formula	space group	case	functional	remark	result
CaAl2Te4	I422	(100) surface, 8.0 Å film	HSE06	-	nearest-neighbor distance averaged over all atoms 2.715 angstrom; slab thickness between the outermost nuclei 7.102 angstrom; minimum nearest-neighbour distance 2.607 angstrom
SrMgAu2Zn2	P-3m1	(11-20) surface, 9.0 Å film	r2SCAN	-	work function φ 3.65 eV
Sr3MgP	Pm-3m	Se substituting for P, 1 in 8	AM05	-	near-Fermi-level density of states (DOS, window half-width ≈ 0.4 eV) 0.895 states/eV per atom
Ba2InGaO5	Ima2	Ge substituting for Ga, 1 in 4	r2SCAN	-	computed maximum bandgap in the neighbourhood of the Fermi energy 1.814 eV; computed gap between the highest occupied and lowest unoccupied levels 0.000 eV
Ag2Pt3Cu3	R-3m	-	PET-OMat-S (machine-learned potential)	-	Hill shear modulus 53.29 GPa; VRH Young's modulus 143.8 GPa; stiffness matrix element C11 247.0 GPa; stiffness matrix element C12 120.4 GPa; stiffness matrix element C13 110.1 GPa; stiffness matrix element C33 251.6 GPa
BiTeSe$_{4}$	P$\bar{1}$, #2	-	rVV10	-	lowest q = 0 optical phonon frequency ν$_{opt}$ (minus sign if imaginary) 42.05 cm-1
Fe-Co compound Fe$_{2}$Co	P$\bar{6}$m2, #187	Cu incorporated on the Co sublattice (Cu$_{Co}$), 1 of 18 replaced	r2SCAN	-	lattice parameter a 2.493 angstrom; length of lattice vector c 12.95 angstrom; average distance from the dopant site to its 12 nearest neighbors 2.509 angstrom; lattice volume change on a per-atom basis 17.53 %
Sc-Ti-In compound Sc$_{5}$TiIn$_{6}$	Immm, #71	(001) slab, 6.6 Å slab	MACE-MPA-0 (machine-learned potential)	-	surface energy 0.97 J/m²
chromium gallium carbide (Cr$_{3}$GaC)	Cmcm, #63	(110) slab, 10.9 Å slab	PBEsol	-	spin polarization P close to the Fermi level 12.06 %
barium scandium hafnium oxide (Ba$_{3}$ScHf$_{2}$O$_{9}$)	P$\bar{3}$m1, #164	neutral Ba vacancy (V$_{Ba}$) (site 1 of 2), 30-atom cell, chemical potentials of the pure elements	SCAN+rVV10	doubtful: it includes the strain energy of another functional's geometry	ΔE$_{f}$ 10.47 eV
lead(II) zirconate	Pbam, #55	P incorporated on the O sublattice (P$_{O}$) (site 5 of 5), 1 of 24 replaced	mBEEF	doubtful: it includes the strain energy of another functional's geometry	ΔE$_{sub}$ 5.72 eV
Y-Sc-Cu compound YSc$_{2}$Cu	-	(110)-cut slab, ≈8-Å-thick layer with the outermost Sc substituted by Hf, indices in the ordered crystal's lattice basis	HISS	-	near-Fermi-level density of states (DOS, window half-width ≈ 0.2 eV) 0.478 states/eV per atom; spin polarization P close to the Fermi level 3.70 %; maximum atom-resolved spin moment 0.150 μ_B
Eu$_{2}$PBr	R$\bar{3}$m, #166	(10$\bar{1}$0) slab, 3.6 Å slab	HSE06	-	spin polarization P close to the Fermi level 77.46 %; maximum atom-resolved spin moment 6.992 μ_B
CuSbSnS$_{4}$	Imma, #74	neutral Cu self-interstitial (Cu$_{i}$), 28-atom simulation cell	r2SCAN+rVV10+SOC	-	near-Fermi-level density of states (DOS, window half-width ≈ 0.4 eV) 0.192 states/eV per atom
Cd2Cu3Si	P63/mmc	-	TM	doubtful: it includes the strain energy of another functional's geometry	ΔH$_{f}$ -0.07 eV/atom
Sr-Zn compound SrZn$_{3}$	C2/m, #12	Li incorporated on the Zn sublattice (Li$_{Zn}$) (site 3 of 3), 1 of 27 replaced	PBEsol	-	ΔE$_{sub}$ 0.16 eV
Sc$_{4}$InSeS$_{2}$	P2/m, #10	-	HISS	-	volume per atom 19.9 A^3/atom
Hg$_{3}$SSe$_{2}$	Cc, #9	(010) slab, 19.3 Å slab	r2SCAN	-	VBM depth below vacuum 5.53 eV
Sr$_{2}$ZnGeN	P2$_{1}$/m, #11	(010) slab, 9.4 Å slab	r2SCAN+D3(BJ)-ATM	-	near-Fermi-level density of states (DOS, window half-width ≈ 0.2 eV) 0.695 states/eV per atom
cobalt(IV) oxide	-	2D sheet	HSE06	-	maximum atom-resolved spin moment 1.086 μ_B
ScSb$_{3}$Se$_{4}$Te$_{2}$	Pm, #6	2D sheet, 1 monolayer	HSE06+D3	-	computed electronic band gap 1.35 eV
GaAl2P2Sb	Cm	(010) surface, 10.0 Å film	HSE06	-	nearest-neighbor distance averaged over all atoms 2.395 angstrom; slab thickness between the outermost nuclei 8.931 angstrom; minimum nearest-neighbour distance 2.312 angstrom
Hf-Mn-Ir compound Hf$_{2}$MnIr	P4/mmm, #123	(110) slab, 9.0 Å slab	PBEsol	-	computed electronic band gap 0.00 eV
Rb$_{2}$NbF$_{2}$Br$_{4}$	C2/m, #12	-	v2-sregTM	doubtful: a missing or small moment may come from starting with too little spin, or none	near-Fermi-level density of states (DOS, window half-width ≈ 0.2 eV) 0.513 states/eV per atom
monoclinic CsRbGd2Se4	#10	-	MS-PBEl	-	net spin moment 1.75 μB per atom
Ag-Cu compound Ag$_{8}$Cu	P$\bar{3}$1m, #162	(0001) slab, 6.9 Å slab	LDA	doubtful: it includes the strain energy of another functional's geometry	surface energy 1.14 J/m²
Mg-Sc-Sn compound Mg$_{2}$ScSn	P4/mmm, #123	neutral Sn vacancy (V$_{Sn}$), 32-atom simulation cell	r2SCAN	-	near-Fermi-level density of states (DOS, window half-width ≈ 0.4 eV) 0.453 states/eV per atom
rubidium thallium cadmium selenide (RbTlCdSe$_{2}$)	C2/m, #12	Pb incorporated on the Tl sublattice (Pb$_{Tl}$), doped with 25% lead	optB88-vdW	-	computed maximum bandgap in the neighbourhood of the Fermi energy 1.039 eV; computed gap between the highest occupied and lowest unoccupied levels 0.000 eV
Fe-Pt-Pd-Ni compound Fe$_{5}$Pt$_{2}$PdNi$_{2}$	P4/mmm, #123	(110) slab, 5.6 Å slab	PBEsol	-	net spin moment 1.75 μB per atom
palladium telluride (Pd$_{2}$Te$_{3}$)	R$\bar{3}$c, #167	I incorporated on the Te sublattice (I$_{Te}$), 1 of 18 replaced	r2SCAN	doubtful: it relaxed to a cell whose proportions differ from the given one's by over 8%	ΔE$_{sub}$ 0.15 eV
Sc-Rh-Cu compound Sc$_{3}$Rh$_{4}$Cu	R$\bar{3}$m, #166	(10$\bar{1}$0) slab, 5.1 Å slab	rev-vdW-DF2	-	near-Fermi-level density of states (DOS, window half-width ≈ 0.2 eV) 0.502 states/eV per atom
double perovskite Ba$_{2}$CaTeO$_{6}$	-	-	HISS+SOC	-	computed minimum direct energy gap 6.370 eV